Calculated properties

When substitutional C on the O site near the amorphous Al₂O₃/bixbyite In₂O₃(001) interface (0.4 angstroms inside the Al₂O₃ (amorphous) from interface 1) is calculated with TASK (remark: one site in one model; a metastable level in HSE06; includes a wider rearrangement of the stack; the same calculation in HSE06 missed its lab check), the +5/+4 thermodynamic transition level with respect to the VBM of bixbyite In₂O₃ is 0.35 eV, the +4/+3 thermodynamic transition level with respect to the VBM of bixbyite In₂O₃ is 2.41 eV, the +3/+2 thermodynamic transition level with respect to the VBM of bixbyite In₂O₃ is 1.93 eV, the +2/+1 thermodynamic transition level with respect to the VBM of bixbyite In₂O₃ is 1.87 eV and the 0/-1 thermodynamic transition level with respect to the VBM of bixbyite In₂O₃ is 1.52 eV.